DFT results

* monoclinic ZnP₂, zinc vacancy migration, ion charge: 2, path: the easiest that leads in all three directions: r²SCAN on a learned potential's paths migration barrier Em for 3D percolation 2.22 eV
* ottemannite Sn2S3 (Pnma), S migration by the vacancy mechanism, charge: -2, path: the easiest that leads in all three directions: r²SCAN+rVV10 on a learned potential's paths migration barrier Em for 3D percolation 1.57 eV
* orthorhombic Sb₂Se₃, selenium vacancy migration, ion charge: -2, path: the easiest that leads in all three directions: r²SCAN+rVV10 on a learned potential's paths migration barrier Em for 3D percolation 1.23 eV
* A15 V₃Au, vanadium vacancy migration, path: the easiest that leads in all three directions: r²SCAN on a learned potential's paths migration barrier Em for 3D percolation 2.01 eV
* monoclinic thallium mercury chloride TlHg₅Cl₁₁ (C2/m), chlorine vacancy migration, ion charge: -1, path: the easiest that leads in all three directions: r²SCAN+rVV10 on a learned potential's paths migration barrier Em for 3D percolation 1.02 eV
* hexagonal Mg₂IrSn intermetallic (P6₃/mmc), magnesium vacancy migration, path: the easiest that leads in all three directions: r²SCAN on a learned potential's paths migration barrier Em for 3D percolation 0.48 eV
* kesterite-type Cu₂ZnGeTe₄, interstitial copper diffusion, path: the easiest that leads in all three directions: r²SCAN+rVV10 on a learned potential's paths migration barrier Em for 3D percolation 0.20 eV
* hexagonal scandium telluride ScTe (P6₃/mmc), interstitial scandium diffusion, path: the easiest that leads in all three directions: r²SCAN on a learned potential's paths migration barrier Em for 3D percolation 2.28 eV
* hexagonal BaHfSi₃O₉ (P6̄c2), interstitial barium diffusion, ion charge: 2, path: the easiest that leads in all three directions: r²SCAN on a learned potential's paths migration barrier Em for 3D percolation 3.60 eV
* trigonal SrMg₂Bi₂ intermetallic (P3̄m1), bismuth vacancy migration, ion charge: -3, path: the easiest that leads in all three directions: r²SCAN+rVV10 on a learned potential's paths migration barrier Em for 3D percolation 3.23 eV
* orthorhombic lanthanum germanide La₅Ge₆ (Cmmm), germanium vacancy migration, path: the easiest that leads in all three directions: r²SCAN on a learned potential's paths migration barrier Em for 3D percolation 3.57 eV
* tetragonal cobalt nickel silicide CoNiSi₄ (P4/mmm), interstitial silicon diffusion, path: the easiest that leads in all three directions: r²SCAN on a learned potential's paths migration barrier Em for 3D percolation 1.43 eV